formula & space group & theory & shear modulus of elasticity [GPa] & E [GPa] & Poisson ratio & mass per unit volume [g/cc] & bulk modulus B [GPa] & elastic anisotropy index Aᵁ \\
\hline
Zn2InGaO5 & P63/mmc & r2SCAN & 56.8 & 154 & 0.35 & 6.22 & 173 & 0.09 \\
CoIrAl$_2$ intermetallic & P4/mmm & r2SCAN & 138 & 341 & 0.24 & 10.2 & 216 & 0.04 \\
indium tungsten oxide (InWO$_4$) & Cmmm & r2SCAN+U & 91.8 & 241 & 0.31 & 8.29 & 209 & 1.8 \\
barium magnesium titanium fluoride (BaMgTiF$_7$) & P2$_1$/c & r2SCAN+U & 29.3 & 75.9 & 0.29 & 4.28 & 61.2 & 0.46 \\
lanthanum platinum aluminum silicide (LaPtAlSi$_2$) & I4mm & r2SCAN & 55.3 & 143 & 0.29 & 7.27 & 114 & 0.21 \\
titanium nickel nitride (Ti$_3$NiN) & Cmcm & r2SCAN & 103 & 262 & 0.27 & 5.67 & 192 & 0.11 \\
Zr$_2$VAl$_3$ intermetallic & R$\bar{3}$m & r2SCAN & 94.1 & 223 & 0.19 & 4.86 & 119 & 0.07 \\
Na2Si3O7·H2O & P21/c & r2SCAN & 29.3 & 71.4 & 0.22 & 2.35 & 41.4 & 0.37 \\